Within DFT (PBE), As substituting for Ge in Ti2SiGe (space group P-6m2) (25% As) (remark: doubtful: the average over energy may be far from the value at the Fermi level itself, and can even change the other way) is found to have a DOS within ~0.4 eV of E$_F$ of 0.613 states/eV per atom. $\mathrm{As_{C}}$ in Si$_2$CGe (space group P3m1) (1/9 substitution) was studied in DFT (PBEsol), where its DOS within ~0.4 eV of E$_F$ equals 0.223 states/eV per atom. $\mathrm{Ni_{Fe}}$ in CoFe$_2$O$_4$ (space group Fd$\bar{3}$m) (with 12.5% nickel) was studied in DFT (PBE) (remark: doubtful), where its DOS within ~0.4 eV of E$_F$ equals 0.714 states/eV per atom, its spin polarisation in the vicinity of the Fermi level equals -94.20 %, its total magnetization of the cell equals 18 Bohr magnetons and its largest local spin magnetic moment μ$_{spin}$ equals 2.307 Bohr magnetons. Within optB88-vdW, Hf$_2$SSe$_2$Te (space group P3m1) is found to have a DOS within ~0.4 eV of E$_F$ of 0.142 states/eV per atom.